Calculated properties

According to PET-OMat-S (machine-learned potential), NbVSe5 (C2) (remark: doubtful: the cell and its end members may not have kept one structure) has an enthalpy of mixing ΔH_mix from the C2/c end members Nb2Se5 and V2Se5 of 19.85 meV per atom.